Computed values

Compound; Space group; System; Functional; Atomic volume [A^3/atom]
LaEr2NC2; P-3m1; -; DFT (PBEsol); 16
V2NiSi2; P4/mbm; -; DFT (r2SCAN); 12
Ca2In2S5; P-3m1; -1.6% (0001) biaxial strain; r²SCAN+D3(BJ)-ATM; 25
InGa2BP4; R3m; +1% (0001) biaxial strain; DFT (r2SCAN); 20